First-principles data

Within transition-state theory on optB88-vdW//r²SCAN+rVV10, the reaction [C4H9S]* + TiI4 → I* + [C4H9S]TiI3 at a full inhibitor layer of butanethiol (bound by BuSH → C4H9S* + ½ H2; 6.1 per nm²), less one molecule per cell, on bare Cu(111) slab (A = 1.48 nm², P = 10 Pa) (remark: not checked against measurements; the separated products may be too high; with estimated vibrations) is found to have a decadic logarithm of the rate constant for release of the gaseous product from the surface in s⁻¹ at 400 °C of 12.6. Within transition-state theory on rev-vdW-DF2//r²SCAN+rVV10, the reaction O-H* + Ru(EtCp)2 → O-Ru(EtCp)* + EtCpH (Ru(EtCp)2 = bis(ethylcyclopentadienyl)ruthenium) at a full inhibitor layer of hexamethyldisilazane (bound by SiMe3(NHSiMe3) + H* → SiC3H9* + SiC3H11N; 2.8 per nm²), less one molecule per cell, on a-SiO<sub>2</sub> with an OH site density of 4.1 sites/nm² (A = 1.45 nm², P = 10 Pa) (remark: not checked against measurements; one patch of a glass that a learned potential made; the slab has a lower form; with estimated vibrations) is found to have a decadic logarithm of the rate constant for release of the gaseous product from the surface in s⁻¹ at 250 °C of 10.9. Within transition-state theory on r²SCAN+rVV10, the reaction Mo(cht)(CO)2* + H2 → Mo(cht)(CO)2(H2) (which leaves the surface) on Cu2O(100) with 5.6 bridging OH per nm² (a model of copper's native oxide), carrying the product of Mo(cht)(CO)3 → Mo(cht)(CO)2* + CO (A = 1.43 nm², P = 10 Pa) (remark: not checked against measurements; the reference surface relaxed to a lower form) is found to have a decadic logarithm of the rate constant for release of the gaseous product from the surface in s⁻¹ at 250 °C of 11.0 and a decadic logarithm of the reaction probability per incident molecule at 250 °C of -9.4. Within transition-state theory on optB88-vdW//r²SCAN+rVV10, the reaction [C4H9S]* + MoCl5 → Cl* + [C4H9S]MoCl4 at a full inhibitor layer of butanethiol (bound by BuSH + F* → C4H9S* + HF; 4.2 per nm²), less one molecule per cell, on amorphous HfO<sub>2</sub> with 6.7 × 10¹⁴ F atoms/cm² (A = 1.19 nm², P = 10 Pa) (remark: not checked against measurements; one patch of a glass that a learned potential made; the slab has a lower form; with estimated vibrations) is found to have a decadic logarithm of the rate constant for release of the gaseous product from the surface in s⁻¹ at 400 °C of 10.9.